ThB₂C (#166) by r²SCAN+rVV10, for the best-conducting or the mean polarisation → Epl of the lowest plasmon mode (best-conducting or average polarization) 16.99 eV
Mg₂PdIn₂ (#123) by r²SCAN+rVV10, for the best-conducting or the mean polarisation → Epl of the lowest plasmon mode (best-conducting or average polarization) 11.83 eV
SrAl₄ (#139) by r²SCAN, for the best-conducting or the mean polarisation → Epl of the lowest plasmon mode (best-conducting or average polarization) 12.86 eV
BaPd2Al2 (P4/nmm), wavelength: 633, thickness: 10 by PBEsol, for the best-conducting or the mean polarisation → Epl of the lowest plasmon mode (best-conducting or average polarization) 11.35 eV
PtAlSi (#216) by r²SCAN, for the best-conducting or the mean polarisation → Epl of the lowest plasmon mode (best-conducting or average polarization) 2.33 eV
LiAg₄SbO₄ (#13) by r²SCAN+rVV10, for the best-conducting or the mean polarisation → Epl of the lowest plasmon mode (best-conducting or average polarization) 1.78 eV
Nb₃B₅ (#189) by r²SCAN, for the best-conducting or the mean polarisation → Epl of the lowest plasmon mode (best-conducting or average polarization) 23.12 eV
TaWAs₄ (#8), wavelength: 633, thickness: 10 by r²SCAN, for the best-conducting or the mean polarisation → Epl of the lowest plasmon mode (best-conducting or average polarization) 22.23 eV
BaNb2O5 (I41/amd), wavelength: 633, thickness: 10 by PBEsol, for the best-conducting or the mean polarisation → Epl of the lowest plasmon mode (best-conducting or average polarization) 2.13 eV
YCd₃ (#221) by r²SCAN, for the best-conducting or the mean polarisation → Epl of the lowest plasmon mode (best-conducting or average polarization) 10.49 eV
Na₅Li₂Hg (#129) by r²SCAN, for the best-conducting or the mean polarisation → Epl of the lowest plasmon mode (best-conducting or average polarization) 6.81 eV
BaSr2Cu6Al3 (P-3m1) by r²SCAN, for the best-conducting or the mean polarisation (remark: above a zero of ε1 at 3.14 eV that is too damped to count) → Epl of the lowest plasmon mode (best-conducting or average polarization) 10.73 eV
BaCu₂P₂ (#139), wavelength: 800, thickness: 10 by PBEsol, for the best-conducting or the mean polarisation → Epl of the lowest plasmon mode (best-conducting or average polarization) 1.65 eV
Ca2Tl5Bi (I4/mmm) by r²SCAN, for the best-conducting or the mean polarisation → Epl of the lowest plasmon mode (best-conducting or average polarization) 10.65 eV
Li₁₉Nb₃Rh₂Te₅ (#99), wavelength: 633, thickness: 10 by r²SCAN, for the best-conducting or the mean polarisation (remark: above a zero of ε1 at 1.98 eV that is too damped to count) → Epl of the lowest plasmon mode (best-conducting or average polarization) 12.34 eV
Mg₂TiNiH₄ (#123), wavelength: 1064, thickness: 10 by PBEsol, for the best-conducting or the mean polarisation → Epl of the lowest plasmon mode (best-conducting or average polarization) 16.84 eV